vdW-DF run on Ca2Au2SeTeF2 (P4mm) finished: electron effective mass m* = 0.21 m0